{"compound": "chalcopyrite CuGaSe2", "space_group": "I-42d", "system": "As substituting for Ga, 1 in 8", "method": "DD-PBE0", "calculated widest gap near the Fermi level [eV]": 0.894, "calculated gap between filled and empty levels [eV]": 0.894, "experimental value": "undoped CuGaSe2 (I-42d): band gap = 1.68 eV (bulk)"}
{"compound": "Cu3Pt4", "space_group": "No. 146", "method": "r²SCAN+D3(BJ)", "density of states within about 0.4 eV of the Fermi level [states/eV per atom]": 0.748}
{"compound": "Al2Ga3N2As3(11-20) surface", "space_group": "No. 160", "system": "3.7 Å film", "method": "DFT-PBEsol", "electron affinity [eV]": 3.40}
{"compound": "MgY2Ni", "space_group": "P4/mmm", "system": "Al substituting for Ni, 25% Al", "method": "DFT-r2SCAN", "density of states within about 0.4 eV of the Fermi level [states/eV per atom]": 0.718}